Calculated properties

Calculations on substitutional In on the Al site in α-AlF$_{3}$ with DFT-r2SCAN (remark: this charge state isn't settled) yield a nearest-neighbour In–F distance, charge state +1 of 1.98 Å and an off-centre displacement of the In atom at charge +1 of 0.29 Å.